Computed values

Ni9RuGa2 [P4/mmm, no. 123] by r2SCAN meta-GGA -> magnetic moment at the Ru site 1.59 μ_B
Hf2NbFe [P4/mmm, no. 123] by r2SCAN meta-GGA -> magnetic moment at the Hf site -0.15 μ_B, magnetic moment at the Nb site -0.07 μ_B, magnetic moment at the Fe site 1.28 μ_B